Simulation summary

Within transition-state theory on rev-vdW-DF2//r²SCAN+rVV10, the etch step (*O)SiF3 + HCl(g) → *OH + SiClF3(g) (HCl breaking the last Si-O back bond; once the site has reacted with 2 HF) on F-terminated α-cristobalite SiO$_{2}$(101) (4.9 F nm⁻²) (1.63 nm² supercell) (remark: r2SCAN+rVV10 missed its lab check on barriers) is found to have a log10 of the rate of crossing the barrier in s⁻¹ (from the gas at 1 Torr, per free site, 25 °C) of -16.7, a log10 of the rate of crossing the barrier in s⁻¹ (from the gas at 1 Torr, per free site, 250 °C) of -8.8, a log10 of the rate of crossing the barrier in s⁻¹ (from the gas at 1 Torr, per free site, 600 °C) of -4.5, a log10 of the rate constant of crossing the barrier in s⁻¹ (from the adsorbed state, 25 °C) of -11.0 and a log10 of the rate constant of crossing the barrier in s⁻¹ (from the adsorbed state, 250 °C) of -1.6. The reaction Ge2H6(g) → GeH3* + GeH3* (dissociative adsorption) at the two atoms of one dimer (bare Si and bare Si) on otherwise Br-covered Si(001)-2×1 (2.36 nm² cell) was studied in transition-state theory on r²SCAN+rVV10 (remark: this method missed its lab check on barriers; a lower path may exist), where its log10 of the rate of crossing the barrier in s⁻¹ (from the gas at 1 Torr, per free site, 400 °C) equals 1.2, its log10 of the rate of crossing the barrier in s⁻¹ (from the gas at 1 Torr, per free site, 600 °C) equals 1.2, its log10 of the rate of crossing the barrier in s⁻¹ (from the gas at 1 Torr, per free site, 800 °C) equals 1.3, its log10 of the rate of crossing the barrier in s⁻¹ (from the gas at 1 Torr, per free site, 1000 °C) equals 1.4, its log10 of the rate constant of crossing the barrier in s⁻¹ (from the adsorbed state, 400 °C) equals 7.3 and its log10 of the rate constant of crossing the barrier in s⁻¹ (from the adsorbed state, 600 °C) equals 8.4.